DFT results

Mo(NMe2)4 adsorbed on bare β-Mo2N(001), coverage 0.69 per nm², intact by vdW-DF2 (remark: the surface is metastable, as it has a lower form) → minimum Mo_ads–Mo_surf bond length 2.71 Å
molybdenum complex Mo(cyclo-CCHCHCHCH)(CH₂CHCH₂)(CO)₂ adsorbed on the (110) face of Mo by rev-vdW-DF2 → minimum Mo-Mo bond length between adsorbate and surface 2.65 Å, minimum adsorbate–surface C–Mo distance 2.12 Å, minimum adsorbate–surface O–Mo distance 2.11 Å, longest Mo–C bond in the adsorbed species 2.32 Å, max. C-C bond length (adsorbate) 1.48 Å, internal C-O bond length of the adsorbate 1.38 Å